First-principles data

Q: What does DFT-PBE give for Ta2Nb2MoWN6 (space group P-6)?
A: The formation enthalpy is -0.79 eV per atom.

Q: What does PET-MAD-S 1.6 (machine-learned potential) give for a 2D slab of WSeTe?
A: The formation enthalpy is -0.30 eV per atom.